First-principles data

* a-Si3N4 with 4.3 NH2/nm² and 4.3 NH/nm², reaction Ge2H6 → Ge2H5* + H* (with the H going to the surface's N, opening one of the surface's Si-N bonds), in-plane cell area 1.16 nm²: optB88-vdW//r2SCAN+rVV10 (remark: r2SCAN+rVV10 missed its lab check on barriers; its edge-sharing tetrahedra may be unusually reactive; one patch of a glass that a learned potential made; the slab has a lower form) activation energy Ea referenced to the adsorbed state 0.77 eV, ETS − E(separated reactants) 0.21 eV
* β-ZrF4(100) decorated with a single ZrF4 unit, ligand transfer F* + Hhfac → hfac* + HF, which hands hfac to the added Zr atom (originally bonded to 6 F), 1.54 nm² slab cell: HSE06-D3(BJ)//r2SCAN+rVV10 (remark: r2SCAN+rVV10 missed its lab check on barriers; a lower path may exist; the saddle may be that of another motion) activation energy Ea, referenced to the adsorbed state 1.04 eV, transition-state energy vs. reactants at infinite separation -0.01 eV, reverse barrier height referenced to the adsorbed products 0.03 eV
* hydroxylated α-quartz SiO2(0001) with 9.7 geminal silanols per nm², etch step (*O)2Si(OH)2 + FNO(g) → (*O)2SiF(OH) + OH(NO)(g) (FNO replacing OH), 1.44 nm² slab cell: ωB97M-V//r2SCAN+rVV10 with a CCSD(T) cluster correction (remark: r2SCAN+rVV10 missed its lab check on barriers; a lower path may exist) activation energy Ea, referenced to the adsorbed state 0.69 eV, transition-state energy vs. reactants at infinite separation 0.40 eV, reverse barrier height referenced to the adsorbed products 1.04 eV, overall barrier including desorption (largest rise from any state to a later one) 0.71 eV
* otherwise H-covered 4H-SiC(000-1) with bilayer steps, reaction PH2* → PH* + H* (decomposition of an adsorbed fragment; the group's H moves to a surface Si atom that is two bonds from its site) at two neighbouring atoms of a step's edge (Si-PH2 and bare Si), 2.62 nm² cell: r2SCAN+rVV10 (remark: this method missed its lab check on barriers) activation energy 0.40 eV, reverse activation energy 0.68 eV